Simulation summary

C₁₀H₅Cl₄NS₂ in #4 was studied in r2SCAN+rVV10, where its electron mass (along b) equals 2.2 m_e, its electron mass (at 14° from c) equals 18 m_e and its electron mass (at 14° from the normal to the bc plane) equals 36 m_e.
Within DFT-r2SCAN, La₃O₄At in #123 is found to have an electron mass (in the ab plane) of 1.3 m_e and an electron mass (along c) of 1.3 m_e.
Rb4IrO4 in I4/m was studied in DFT-r2SCAN, where its electron mass (along c) equals 39 m_e.
RbHgCrF₆ in #149 was studied in r2SCAN+U, where its electron mass (in the ab plane) equals 0.91 m_e and its electron mass (along c) equals 1.4 m_e.
Within r2SCAN+rVV10, Rb6OBr4 in R-3c is found to have an electron mass (in the ab plane) of 0.39 m_e and an electron mass (along c) of 0.40 m_e.
FrRhH4 in C2/c was studied in DFT-r2SCAN, where its electron mass (at 16° from the normal to the ab plane) equals 0.31 m_e, its electron mass (along b) equals 0.79 m_e and its electron mass (at 16° from a) equals 1.4 m_e.
KCeSiSe₄ in #4 was studied in r2SCAN+rVV10, where its electron mass (along b) equals 28 m_e.
Within r2SCAN+rVV10, C5H6O4Zn in P2/c is found to have an electron mass (along b) of 1.4 m_e, an electron mass (along c) of 7.4 m_e and an electron mass (normal to the bc plane) of 36 m_e.
Within r2SCAN+U+rVV10, FeCrO₂Br₂ in #25 is found to have an electron mass (along a) of 0.76 m_e.
Within DFT-r2SCAN, Al2UO6 in C2/m is found to have an electron mass (along b) of 2.7 m_e and an electron mass (at 19° from the normal to the bc plane) of 45 m_e.
C₁₅H₁₃ClO₅ in #2 was studied in r2SCAN+rVV10, where its electron mass (at 12° from [10−1]) equals 4.2 m_e and its electron mass (at 14° from [110]) equals 22 m_e.
Within r2SCAN+U, Na2CdCoO4 in I-4 is found to have an electron mass (in the ab plane) of 15 m_e and an electron mass (along c) of 18 m_e.
Within r2SCAN+rVV10, ZrSn2F8 in C2/m is found to have an electron mass (at 14° from [10−1]) of 0.54 m_e, an electron mass (at 17° from [101]) of 2.4 m_e and an electron mass (along b) of 11 m_e.
marcasite lithium superoxide was studied in DFT-r2SCAN, where its electron mass (along c) equals 1.2 m_e, its electron mass (along a) equals 24 m_e and its electron mass (along b) equals 49 m_e.
C₄H₄Li₂O₆ (lithium tartrate) in #9 was studied in r2SCAN+rVV10, where its electron mass (along b) equals 2.6 m_e, its electron mass (along c) equals 4.0 m_e and its electron mass (normal to the bc plane) equals 16 m_e.
Within r2SCAN+U, CaLaMnNbO₆ in #7 is found to have an electron mass (at 5° from the normal to the ab plane) of 14 m_e and an electron mass (along b) of 20 m_e.